Computed values

LiCaPO<sub>4</sub> (lithium calcium phosphate) [P31c]
functional: DFT-PBEsol
calculated smallest direct gap: 5.26 eV